DFT results

r2SCAN+rVV10 predicts that a neutral Ba vacancy defect in Ba2CuGa3Al4 (#115) (supercell size: 30 atoms, reference: pure elements) has a ΔEf of 3.58 eV. r2SCAN predicts that a neutral Pd vacancy in PdAg5Sn2 (P3m1) (32-atom cell, from the pure elements) (remark: doubtful: it includes the strain energy of another functional's geometry) has a ΔEf of 0.91 eV. r2SCAN predicts that a neutral Mg vacancy defect (next to 12 Mg) in Mg14InBi (#187) (supercell size: 48 atoms, reference: pure elements) (remark: doubtful) has a ΔEf of 0.85 eV. r2SCAN+D3(BJ) predicts that a neutral Sb vacancy defect in In2BiSbTe4 (#10) (supercell size: 32 atoms, reference: pure elements) (remark: doubtful) has a ΔEf of -0.30 eV. r2SCAN+SOC predicts that a neutral In vacancy defect in InGaNAs (#25) (supercell size: 32 atoms, reference: pure elements) (remark: doubtful: it includes the strain energy of another functional's geometry) has a ΔEf of 0.77 eV. r2SCAN predicts that a neutral Mg-on-Rh antisite defect (site 2 of 4) in Mg3LaRh8 (#8) (supercell size: 36 atoms, reference: pure elements) has a ΔEf of -0.18 eV. r2SCAN predicts that a neutral Cu vacancy in FePtCu (Imm2) (27-atom cell, from the pure elements) has a ΔEf of 1.15 eV. r2SCAN predicts that a neutral La vacancy defect (next to 4 La and 12 Ni) in La3Ni8Au (#8) (supercell size: 36 atoms, reference: pure elements) has a ΔEf of 1.27 eV.